DFT results

We ran DFT-HSE06 on LiLaAu2Zn2 (C2/m) and found that its density of electronic states g(E) within roughly 0.4 eV on either side of the Fermi level is 0.440 states/eV per atom.